formula	symmetry	system	experimental value	method	remark	result
Pb2STe	P3m1	(11-20) surface, 4.3 Å film	-	PBEsol	-	average nearest-neighbour interatomic distance 2.783 Å; distance between the top and bottom atomic planes of the slab 2.471 Å; min. internuclear distance 2.701 Å
hexagonal close-packed aluminum(0001) slab	-	d_slab = 4.7 Å	Al (Fm-3m): mean surface energy 1.14 J/m² (at 23-32% of melting temperature, possibly oxidized surface, void annealing)	MS2	doubtful: it includes the strain energy of another functional's geometry	surface energy γ 0.91 J/m^2
TaNb5N6	P-62m	(10-10) surface, 8.9 Å film	-	RPBE	-	calculated band gap E_g 0.00 eV
cubic strontium stannate	Pm-3m, #221	Hf_Sn center, substitution level 1/8	-	PBE	-	cell parameter a 4.113 Å; average distance from the dopant site to its 6 nearest neighbors 2.065 Å; change in cell volume per atom 0.360 %
Hf3ZrSn4Se16	-	sheet	-	PBE	doubtful: it includes the strain energy of another functional's geometry	formation energy -0.79 eV atom⁻¹
NaAuSe	P63/mmc	(11-20) surface, 4.4 Å film	-	PET-OMAD-S (machine-learned potential)	-	surface energy γ 0.29 J/m^2
TaWGe4(100) slab	Cmmm, #65	d_slab = 7.1 Å	-	PBEsol	-	surface energy γ 1.98 J/m^2
SrCu2As2(101) slab	I4/mmm, #139	d_slab = 3.9 Å	-	PBEsol	-	surface energy γ 0.80 J/m^2
hexagonal tungsten mononitride(11-20) slab	P-6m2, #187	d_slab = 9.9 Å	WN (phase not stated): work function 5 eV	r2SCAN	-	work function φ 4.47 eV
hafnium titanate(010) slab	P21212, #18	d_slab = 10.1 Å	-	PBEsol	-	electron affinity (EA) 3.93 eV
Mn2Co21B6	Fm-3m	neutral Mn-on-Co antisite (12-fold site), 29-atom cell, from the pure elements	-	PBEsol	doubtful: it includes the strain energy of another functional's geometry	formation energy 0.02 eV
CuSn4(110) slab	Ccce, #68	d_slab = 11.1 Å	-	revPBE	doubtful: it includes the strain energy of another functional's geometry	surface energy γ 0.35 J/m^2
In3PAsSb	C2, #5	-	-	PBEsol	-	volume 29.3 A^3/atom
CdHgSTe	P3m1, #156	neutral Cd_Te center, +0.8% biaxial epitaxial strain on (0001) (ordered-phase indexing), 36-atom simulation cell, elemental phases as reference	-	PET-OMat-S (machine-learned potential)	-	formation energy 1.61 eV
Hf4ZrN5	Immm, #71	-	-	PBEsol	doubtful: it includes the strain energy of another functional's geometry	formation energy -2.02 eV atom⁻¹
Mn3Ge	Pm-3m, #221	-	Mn3Ge (D0_22, I4/mmm): saturation moment per atom 0.23 μB (298 K, composition Mn3.4Ge)	PBE	-	net magnetization 1.31 μB per atom
MoSi7C8	R3m, #160	Ga_Si center (site 5 of 7), x_Ga = 3.57%	-	r2SCAN	-	cell parameter a 3.097 Å; unit-cell parameter c 61.86 Å; average distance from the dopant site to its 4 nearest neighbors 1.999 Å; change in cell volume per atom 0.522 %
Ru3Cu4Al3	Pm, #6	-	-	MS2	doubtful: it includes the strain energy of another functional's geometry	formation energy -0.16 eV atom⁻¹
ScBiSb2Te6	-	neutral Bi_Te center (site 5 of 6) in a sheet, 20-atom supercell	-	r2SCAN+rVV10	doubtful: the moment doesn't fit the electron count, so bands are partly filled on this k-mesh	total spin magnetic moment of the cell 0.778 μB; maximum local spin moment 0.083 μB
InAlS3	Cm	sheet, 2 layers	-	r2SCAN+D4	doubtful	ionization energy 6.84 eV
SnGeTe3Se	-	sheet	-	LDA	-	calculated band gap E_g 0.00 eV
Ta2Co(101) slab	I4/mcm, #140	d_slab = 5.8 Å	-	r2SCAN	-	work function φ 4.24 eV
NbSiC2	P3m1, #156	P_C center (site 1 of 6), substitution level 1/18	-	PBE	doubtful: the average over energy may be far from the value at the Fermi level itself, and can even change the other way	density of states N(E) averaged over approximately E_F ± 0.4 eV 0.328 states/eV per atom
Nb2Cr2CN(110) slab	P4mm, #99	d_slab = 6.4 Å	-	PBEsol	doubtful	average nearest-neighbour interatomic distance 2.011 Å; distance between the top and bottom atomic planes of the slab 4.678 Å; min. internuclear distance 1.934 Å